DFT results

Within rev-vdW-DF2, subsurface interstitial B under the Si-terminated hexagonal MoSi2(10-11) surface (1.4 B atoms/nm², most stable site 2.15 to 4.3 Å deep) is found to have a vibrational wavenumber of B in the frozen host (lowest of its three modes) of 532 cm⁻¹, a frequency ν of the second stiffest of the three localized B modes with the host held fixed of 576 cm⁻¹ and a highest of the three B normal-mode frequencies in a rigid host of 690 cm⁻¹. subsurface interstitial B under the Si-terminated NiSi2(111) surface (2.0 B atoms/nm², most stable site 2.58 to 5.16 Å deep) was studied in rev-vdW-DF2, where its vibrational wavenumber of B in the frozen host (lowest of its three modes) equals 323 cm⁻¹, its frequency ν of the second stiffest of the three localized B modes with the host held fixed equals 415 cm⁻¹ and its highest of the three B normal-mode frequencies in a rigid host equals 770 cm⁻¹.